Task: estimate the hybrid DFT (HSE06) result for a defect pair of a Hf vacancy defect and Si at the Hf position in monoclinic HfO2 (#14) (charge -3, spin 1/2, about C1 symmetry, nucleus: Hf with 7 O at 2.04 to 2.24 Å, 2.21 Å from the atom with the most spin) (remark: the isotropic part lacks core polarization).
Answer: isotropic component of the ¹⁷⁷Hf hyperfine tensor -18.0 MHz and dipolar ¹⁷⁷Hf hyperfine coupling constant T (A∥ = a_iso + 2T) -0.66 MHz